HSE06 run on alpha-quartz silica (space group P3_221, #154), O–O complex (O_i–O_i), 0 charge state, S = 1, near-C1 symmetry finished: total oxygen spin population = 2.00 electrons, total silicon spin population = 0.00 electrons